Calculated properties

amorphous In-Ga-Zn oxide (In:Ga:Zn = 4:2:3), Zn atom (bonded to 4 O; 3.62 Å from the defect) at an O vacancy holding one H (charge -1; as H on metal; the missing O was bonded to 2 In and 1 Ga; nearest metals In at 1.8 Å, In at 1.8 Å, Ga at 2.1 Å, In at 3.1 Å and Ga at 3.2 Å) by HSE06 on r2SCAN geometries (remark: such values missed their lab check; a learned potential made the glass; it may ionize in a larger cell; metals trap two of the electrons, and in HSE06 such forms are almost never as stable as charge +1) -> electric quadrupole interaction constant C_Q(⁶⁷Zn) -18.7 MHz
4H-SiC [P63mc], Mg on Si's site next to Mg on Si's site, 4H polytype, charge 0, spin 2, on the hexagonal site of Si and the quasi-cubic site of Si, about C1 symmetry, nucleus: Si with 4 C at 1.84 to 1.88 Å, 3.89 Å from the atom with the most spin by DFT-HSE06 (remark: a state with opposed spins is lower; the ground state is unsure; the isotropic part lacks core polarization) -> ²⁹Si A-tensor principal component of least magnitude 13.1 MHz, ²⁹Si hyperfine parameter A$_2$ (principal values ordered by magnitude) 13.4 MHz, largest-magnitude principal value of the ²⁹Si hyperfine tensor 14.0 MHz